With HSE06 on r2SCAN geometries, we obtain for an O atom (bonded to 1 Ga and 2 Zn; 2.79 Å from the defect) at interstitial H (charge -1; as H on metal; nearest metals Ga at 1.6 Å, Zn at 2.4 Å, Ga at 3.3 Å, Zn at 3.4 Å and Zn at 3.5 Å) in underdense amorphous InGaZnO4 of density 4.75 g/cm³ (remark: such values missed their lab check; a learned potential made the glass; usually not the lowest form at this charge) a NQCC C_Q for ¹⁷O of 4.23 MHz.